First-principles data

r2SCAN meta-GGA run on Sr3Al2As4 in C2/c, Cd substituting for Al, 1 in 8 finished: lattice parameter along the a axis = 13.62 Å, unit cell dimension b = 10.54 Å, lattice parameter c = 6.825 Å, ⟨d⟩ from the doped site to its 4 NNs = 2.670 Å, relative change in mean atomic volume = 0.836 %
HSE06 hybrid DFT run on orthorhombic BaSr2RhO5 (010) surface in Immm, 5.9 Å thick film (remark: doubtful) finished: EA = 2.92 eV
HISS run on monoclinic MgHg2Te3 in Cc finished: calculated minimum direct band gap = 1.316 eV, hole effective mass m_h* harmonically averaged over directions = 0.213 m_0
DFT-LDA run on pyrite-type GeN2 (001) surface, 9.4 Å thick film finished: ionization potential (IP) = 5.33 eV
BEEF-vdW run on trigonal In5GaAs4Sb2 in P3m1, Si-for-As substitution (site 1 of 4), 1/12 substitution (remark: doubtful: it includes the strain energy of another functional's geometry) finished: ΔE_sub = 1.34 eV
HISS run on wurtzite GaAs, Hf-for-Ga substitution, 4.17% Hf doping (remark: doubtful: the k-mesh, or the interpolation on it, may be too coarse) finished: calculated largest spacing between adjacent energy levels near the Fermi level = 1.602 eV; vs expt.: undoped GaAs (F-43m): band gap = 1.4 eV (300 K)
HSE12s run on triclinic Zr3TiTa6Si8 in P1 finished: density of electronic states g(E) within roughly 0.4 eV on either side of the Fermi level = 0.292 states/eV per atom, E_mix (ref. Ti2Ta3Si4 and Zr2Ta3Si4, both P21/c) = 2.927 meV atom⁻¹
WC run on rhombohedral AgVF6 in R-3, neutral vanadium vacancy, calculated in a cell of 32 atoms (remark: doubtful) finished: net spin magnetization integrated over the cell = 0.413 Bohr magnetons, maximum local spin moment = 0.059 Bohr magnetons
PET-OMat-S (machine-learned potential) run on orthorhombic BeHg3TeS3 in Amm2 finished: bulk elastic modulus = 48 GPa
BLYP run on monoclinic Ca2AlGeP in P21/m, neutral Ge vacancy, 30-atom supercell, referenced to the pure elements (remark: doubtful: it includes the strain energy of another functional's geometry) finished: defect formation energy = 2.01 eV
MS-PBEl run on cubic HfPdAgAl (110) surface in F-43m, 6.8 Å thick film (remark: doubtful) finished: density of electronic states g(E) within roughly 0.2 eV on either side of the Fermi level = 0.682 states/eV per atom
DFT (PBEsol) run on orthorhombic SrLaAgSTe2 in Cmcm finished: bulk elastic modulus = 47 GPa
DFT-LDA run on ScAgCuAl in F-43m, Pb substituting for Al, 1 in 8 (remark: doubtful: it includes the strain energy of another functional's geometry) finished: ΔE_sub = 0.80 eV
HSE06 hybrid DFT run on rhombohedral Nb2Zn3Ga in R-3m, Hf-for-Nb substitution, 1/8 substitution finished: ΔE_sub = -0.04 eV
HSE06 hybrid DFT run on hexagonal IrCo5 (10-10) surface in P-62m, 3.8 Å thick film finished: net spin moment = 1.94 Bohr magnetons per atom
vdW-DF2 run on hexagonal Y3CuGa2Al3 (10-10) surface in P-62m, 12.0 Å thick film (remark: doubtful: it includes the strain energy of another functional's geometry) finished: surface energy γ = 0.96 J/m2
DFT (PBEsol) run on tetragonal FePtCu2 in P4mm finished: lowest optical phonon frequency at Γ (imaginary shown as negative) = 110.7 1/cm
DFT (PBEsol) run on rhombohedral Hf8CN4 in R-3m, S-for-N substitution (site 2 of 2), 1/8 substitution finished: density of electronic states g(E) within roughly 0.4 eV on either side of the Fermi level = 0.444 states/eV per atom
HSEsol run on tetragonal NiAlS2 in I-42d finished: net spin moment = 0.25 Bohr magnetons per atom
PBEsol+DMFT run on tetragonal V4AgTe8 in I-4m2, Se-for-Te substitution (4-fold site), 1/16 substitution finished: max. long-lived d moment (PM state) = 1.583 Bohr magnetons, maximum instantaneous local moment of a d shell = 2.364 Bohr magnetons
DFT (PBEsol) run on tetragonal Fe2Rh8PtAuGa4 in I4/mmm finished: V/N = 13.7 A^3/atom
HSE06 hybrid DFT run on monoclinic InAuNiSn (010) surface in C2/m, 6.2 Å thick film finished: density of electronic states g(E) within roughly 0.2 eV on either side of the Fermi level = 0.379 states/eV per atom
r2SCAN+D3(BJ)-ATM run on rhombohedral Na2Li2SrP2 in R-3m finished: effective mass of electrons = 0.42 m_0
DFT-LDA run on rhombohedral Zr6AlO in R-3 finished: density of electronic states g(E) within roughly 0.4 eV on either side of the Fermi level = 0.942 states/eV per atom